First-principles data

Crystal  Space group  System  Method  Minimum surface energy among terminations of the (001) plane [J/m^2]  Electron work function ϕ of the (001) facet in its energetically favoured termination [eV]
tetragonal Si4 W3  I4/mmm, tetragonal  face: (0 0 1)  r²SCAN  2.43  4.80
hexagonal N3 Si1 Ti4  P63/mmc, hexagonal  face: (0 0 1)  r²SCAN  2.42  5.17